Calculations on Ge on Y's site next to interstitial O in cubic Y2O3 (space group Ia-3) (charge 0, spin 1/2, on the Y site with 6 O at a mean 2.28 Å, about C1 symmetry, nucleus: O with 1 Ge at 1.81 Å and 3 Y at 2.33 to 2.44 Å, 4.92 Å from the atom with the most spin) with PBEsol on HSE06 geometries (remark: this charge is never the stable one) yield a Fermi contact hyperfine coupling a_iso of ¹⁷O of -5.02 MHz, an anisotropic part b of the ¹⁷O hyperfine interaction (A∥ = a_iso + 2b) of -4.12 MHz, a ¹⁷O NQCC of -4.63 MHz and a Voronoi spin population of the atom of 0.024 electrons.
Calculations on substitutional Ir on the Hf site in m-hafnium(IV) oxide (charge -2, spin 1/2, about C1 symmetry, nucleus: O with 1 Ir at 1.93 Å and 2 Hf at 2.01 to 2.12 Å, 1.93 Å from the atom with the most spin) with PBEsol on HSE06 geometries (remark: this charge is never the stable one) yield a Fermi contact hyperfine coupling a_iso of ¹⁷O of -0.91 MHz, an anisotropic part b of the ¹⁷O hyperfine interaction (A∥ = a_iso + 2b) of -18.1 MHz, a ¹⁷O NQCC of -3.30 MHz and a Voronoi spin population of the atom of 0.120 electrons.